First-principles data

With revTPSS, we obtain for CdPbTeO6 (P312) a density of states within about 0.2 eV of the Fermi level of 0.324 states/eV per atom.

With r²SCAN, we obtain for Rh5Cu2 (Immm) (-2.4% uniaxial strain along [001]) (remark: doubtful: the average over energy may be far from the value at the Fermi level itself, and can even change the other way) a density of states within about 0.2 eV of the Fermi level of 1.254 states/eV per atom.

Calculations on HgTiPt6 (P4/mmm) with vdW-DF-cx yield a density of states within about 0.2 eV of the Fermi level of 0.763 states/eV per atom.

With LDA, we obtain for A15 V₃Sn (-1.2% uniaxial deformation along [111]) a density of states within about 0.2 eV of the Fermi level of 1.637 states/eV per atom.

With r²SCAN, we obtain for MnCo (Pm3̄m, #221) a density of states within about 0.2 eV of the Fermi level of 0.772 states/eV per atom, a mean Fermi velocity of 3.601 10⁵ m/s, a spin polarisation near the Fermi level of 81.70 % and a largest spin moment on one atom of 3.095 μB.

Calculations on Ti2NbGe2 (P4/mbm) with LDA yield a density of states within about 0.2 eV of the Fermi level of 0.525 states/eV per atom.

Calculations on Y₂TaNbSn₂ (P4̄m2, #115) ([110]–[001] shear strain: +3%) with r2SCAN+SOC yield a density of states within about 0.2 eV of the Fermi level of 0.964 states/eV per atom, an energy relative to the unstrained cell of 3.402 meV/atom and a shear stress of 1.529 GPa.

With r²SCAN, we obtain for Sr₂PtAl (R3m, #160) (biaxial ε_∥ = -1.2%, (0001) plane) a density of states within about 0.2 eV of the Fermi level of 0.741 states/eV per atom, a mean Fermi velocity of 4.475 10⁵ m/s, an energy relative to the unstrained cell of 2.435 meV/atom and a mean in-plane stress, positive in tension of -0.965 GPa.